Calculated properties

| Formula | Space group | System | Method | Result |
|---|---|---|---|---|
| orthorhombic Sr3SiO | Pnma, orthorhombic | T/K = 600 | r²SCAN+rVV10 | 3rd-order/2nd-order force ratio in percent for thermal displacements with classical statistics 23; % of heat-carrying phonon scattering from 4ph processes 23; Wigner coherence term as a percentage of total κ_L 25 |
| karrooite (magnesium dititanate) | - | conduction-band electrons | r²SCAN+SOC | 300 K Seebeck coefficient when doped to 1e+18 carriers per cubic centimeter -667 uV/K; 300 K Seebeck coefficient when doped to 1e+19 carriers per cubic centimeter -469 uV/K; 300 K Seebeck coefficient when doped to 1e+20 carriers per cubic centimeter -274 uV/K; 300 K Seebeck coefficient when doped to 1e+21 carriers per cubic centimeter -93 uV/K |
| Ga3AlP4 | I-42m | holes | r²SCAN+SOC | 600 K Seebeck coefficient when doped to 1e+18 carriers per cubic centimeter 640 uV/K; 600 K Seebeck coefficient when doped to 1e+19 carriers per cubic centimeter 442 uV/K; 600 K Seebeck coefficient when doped to 1e+20 carriers per cubic centimeter 250 uV/K; 600 K Seebeck coefficient when doped to 1e+21 carriers per cubic centimeter 89 uV/K |
| tetragonal PdGa5 | I4/mcm, tetragonal | - | r2SCAN meta-GGA | vibrational free energy at 50 K 22 meV/atom; vibrational free energy at 100 K 16 meV/atom; vibrational free energy at 200 K -10 meV/atom; vibrational free energy at 298 K -47 meV/atom; vibrational free energy at 600 K -204 meV/atom; vibrational free energy at 1000 K -473 meV/atom |
| monoclinic CaSc2Se4 | P2/m, monoclinic | holes | HSE06+SOC | max. power factor/τ (T = 300 K) 4.0 ×10¹⁰ W/(m K² s); max. power factor/τ (T = 600 K) 13 ×10¹⁰ W/(m K² s); max. power factor/τ (T = 900 K) 24 ×10¹⁰ W/(m K² s) |
| orthorhombic SmRhGe | Pnma, orthorhombic | - | r2SCAN meta-GGA | maximum phonon energy 27 meV |
| rhombohedral Sr6YSc(BO3)6 | R-3, rhombohedral | T/K = 600 | r2SCAN meta-GGA | median free path ℓ of the phonons that carry heat 6.5 nm; median velocity of the phonons responsible for heat conduction 2.9 km/s; median phonon lifetime (heat-carrying modes) 1.9 ps |
| tetragonal Bi2WO6 (BWO) | P42/mnm, tetragonal | holes | HSE06+SOC | 600 K Seebeck coefficient when doped to 1e+18 carriers per cubic centimeter 570 uV/K; 600 K Seebeck coefficient when doped to 1e+19 carriers per cubic centimeter 374 uV/K; 600 K Seebeck coefficient when doped to 1e+20 carriers per cubic centimeter 199 uV/K; 600 K Seebeck coefficient when doped to 1e+21 carriers per cubic centimeter 109 uV/K |